- wurtzite AlN, scandium-for-aluminum substitution (Sc_Al): DFT-HSE06 nearest-neighbour Sc–N distance, charge state 0 2.02 Å, Sc displacement from the ideal lattice site, charge state 0 0.06 Å